compound & system & method & remark & result \\
\hline
hydroxylated m-HfO$_2$(-111) with terminal and bridging OH coverages of 2.3 and 2.3 nm⁻² & C atom (bonded to 3 H and C; one of 2 alike) of intact adsorbed HNEt2, adsorbed at an areal density of 0.76/nm² & r²SCAN ΔSCF on r²SCAN+rVV10 geometries & not checked against measurements & core-level C 1s binding-energy shift (relative to C bonded to 3 H and C in gaseous HNEt2) -0.86 eV; initial-state part of the C 1s shift (relative to C bonded to 3 H and C in gaseous HNEt2) 0.35 eV; final-state (screening) part of the C 1s shift (relative to C bonded to 3 H and C in gaseous HNEt2) -1.21 eV \\
hydroxylated α-Al2O3(0001), with 15.3 bridging OH per nm² & C atom (in C6H14O3V; bonded to 3 H and C; one of 4 alike) of the adsorbed product of the step O-H* + VO(OiPr)3 → O-VO(OiPr)2* + iPrOH, coverage 0.73 per nm² & PBEsol ΔSCF on r²SCAN+rVV10 geometries & not checked against measurements; the product may have lower forms & core-level C 1s binding-energy shift (relative to C bonded to 3 H and C in gaseous VO(OiPr)3) -0.63 eV \\
amorphous SiO$_2$ surface at a coverage of 4.1 OH per nm² & C atom (in C4H10AlO; bonded to 3 H and Al) of the adsorbed product of the step O-H* + AlMe2(OiPr) → O-AlMe(OiPr)* + CH4, adsorbed at an areal density of 0.69/nm² & PBEsol ΔSCF on r²SCAN+rVV10 geometries & not checked against measurements; one small patch, and a learned potential made the glass; the surface is metastable, as it has a lower form; the product may have lower forms & C 1s core-electron binding energy shift (ΔCEBE) relative to C attached to 3 H and Al in an isolated (CH3)2AlOCH(CH3)2 molecule -0.47 eV \\